According to B3LYP-D4/C-PCM, the first transition state in the aqueous cleavage of the Ge-O bond of Ge(GeH3)(OH)2-OGeH3 (a cluster model of germanium's native oxide) by OH⁻ (3 further explicit waters, etchant at 1 mol/L, associative path; at this point: Ge-O forms) has a Ge-O distance (bond to the leaving group) of 1.824 Å, a magnitude of the imaginary frequency of 90 cm-1, a Ge-O distance (forming bond) of 2.557 Å and an angle between the forming bond and the bond to the leaving group of 169 degrees.